Simulation summary

At the r²SCAN+U+rVV10 level, Mn4(As3O6)(OH)5 (P-1, triclinic) shows a ρ of 3.77 g cm⁻³ and an E_hull (compound itself excluded from the hull) of -2 meV per atom.